Ru (P6$_3$/mmc, no. 194), under uniaxial tension along [2$\bar{1}$$\bar{1}$3], all other stress components relaxed; r2SCAN; bond length d of the most stretched Ru–Ru pair at a tensile strain of 0% 2.641 Å; bond length d of the most stretched Ru–Ru pair at a tensile strain of 1% 2.664 Å; bond length d of the most stretched Ru–Ru pair at a tensile strain of 2.5% 2.700 Å; bond length d of the most stretched Ru–Ru pair at a tensile strain of 5% 2.761 Å